Simulation summary

r²SCAN gives rhombohedral RuZrNbN$_2$ (R3m) (ε_[0001] = -3%, uniaxial) a mean transverse normal strain of 0.804 %.
HSE predicts that Ba4Hf3O10 (I4/mmm) (-3% uniaxial strain along [001]) has a mean transverse normal strain of 0.681 %.
r²SCAN gives hexagonal CrV$_2$WN$_4$ (P$\bar{6}$m2) (ε_[0001] = -3%, uniaxial) a mean transverse normal strain of 0.666 %.
r²SCAN predicts that tetragonal ordered Hf$_{0.5}$Ti$_{0.5}$Ag$_5$ (I4/mmm) (ε_[001] = -1%, uniaxial) has a mean transverse normal strain of 0.444 %.
r²SCAN predicts that hexagonal BaPt$_3$Cu$_2$ (P6/mmm) (ε_[0001] = -1.2%, uniaxial) has a mean transverse normal strain of 0.393 %.
HSE predicts that tetragonal Rb$_2$FeF$_5$ (P4/mmm) (ε_[001] = -1.5%, uniaxial) has a mean transverse normal strain of 0.445 %.
HSE gives hexagonal InGaS$_3$ (P6$_1$) (ε_[0001] = -3%, uniaxial) a mean transverse normal strain of 0.907 %.
HSE predicts that trigonal SrTlO$_6$I (P312) (ε_[1$\bar{1}$00] = -2%, uniaxial) has a mean transverse normal strain of 0.788 %.
r²SCAN gives rhombohedral Cd$_5$Mg$_2$Te$_7$ (R3m) (ε_[0001] = -1.6%, uniaxial) a mean transverse normal strain of 0.457 %.
r²SCAN predicts that tetragonal SrIr$_2$P$_2$ (I4/mmm) (ε_[110] = -3%, uniaxial) has a mean transverse normal strain of 0.809 %.
r²SCAN predicts that tetragonal LuCu$_2$O$_4$ (I4$_1$/a) (ε_[001] = +2%, uniaxial) has a mean transverse normal strain of -0.611 %.
HSE predicts that rhombohedral LuZnPO (R$\bar{3}$m) (ε_[0001] = +1.2%, uniaxial) has a mean transverse normal strain of -0.241 %.
r²SCAN gives tetragonal La$_4$Cu$_4$O$_4$SSe$_3$ (P4mm) (ε_[110] = -0.8%, uniaxial) a mean transverse normal strain of 0.244 %.
r²SCAN gives hexagonal LuAu$_2$ (P6/mmm) (ε_[0001] = +3.6%, uniaxial) a mean transverse normal strain of -0.562 %.
HSE gives rhombohedral MgIn$_2$HfO$_6$ (R$\bar{3}$) (ε_[1$\bar{1}$00] = -0.5%, uniaxial) a mean transverse normal strain of 0.146 %.
GGA-PBEsol predicts that GdVO4 (I41/amd) (-1.6% uniaxial strain along [001]) has a mean transverse normal strain of 0.487 %.
r²SCAN predicts that trigonal Ir$_7$RhNi$_2$ (P3m1) (ε_[0001] = +1.5%, uniaxial) has a mean transverse normal strain of -0.432 %.
GGA-PBEsol gives tetragonal MnPt$_7$ (I4/mmm) (ε_[110] = +0.5%, uniaxial) a mean transverse normal strain of -0.169 %.
r²SCAN gives HfTi3N2 (P4mm) (+0.75% uniaxial strain along [001]) a mean transverse normal strain of -0.191 %.
GGA-PBEsol gives tetragonal Ce$_2$AsCl$_2$I (P4mm) (ε_[001] = +2%, uniaxial) a mean transverse normal strain of -0.544 %.
GGA-PBEsol predicts that tetragonal B$_4$P$_3$As (I$\bar{4}$2m) (ε_[001] = -1%, uniaxial) has a mean transverse normal strain of 0.202 %.
r²SCAN gives tetragonal Ca$_5$Au$_4$Mg (P4/mmm) (ε_[001] = +2.4%, uniaxial) a mean transverse normal strain of -0.785 %.
r²SCAN gives trigonal Cs$_2$LiVI$_6$ (P$\bar{3}$m1) (ε_[0001] = +3%, uniaxial) a mean transverse normal strain of -0.235 %.
GGA-PBEsol predicts that tetragonal MnFe$_4$Co$_4$Ni (P4mm) (ε_[110] = +1.5%, uniaxial) has a mean transverse normal strain of -0.561 %.
HSE gives ilmenite-type ZnSiO$_3$ (R$\bar{3}$) (ε_[0001] = +1.2%, uniaxial) a mean transverse normal strain of -0.183 %.
GGA-PBEsol gives NiTi (P31m) (+2% uniaxial strain along [0001]) a mean transverse normal strain of -0.752 %.
GGA-PBEsol gives L10 NiFe (P4/mmm) (ε_[110] = +0.75%, uniaxial) a mean transverse normal strain of -0.277 %.
HSE predicts that hexagonal SiO$_2$ (P6$_3$22) (ε_[1$\bar{1}$00] = -1%, uniaxial) has a mean transverse normal strain of -0.078 %.
r²SCAN gives rhombohedral Sr$_2$CoGe (R3m) (ε_[0001] = -2%, uniaxial) a mean transverse normal strain of 0.191 %.
r²SCAN gives trigonal Zr$_6$N (P$\bar{3}$1m) (ε_[11$\bar{2}$0] = -1%, uniaxial) a mean transverse normal strain of 0.276 %.
HSE06+D3 gives rhombohedral VS$_2$H (R3m) (ε_[1$\bar{1}$00] = +3%, uniaxial) a mean transverse normal strain of -0.667 %.
HSE06+D3 predicts that rhombohedral CdBi$_2$S$_4$ (R$\bar{3}$m) (ε_[1$\bar{1}$00] = +0.75%, uniaxial) has a mean transverse normal strain of -0.240 %.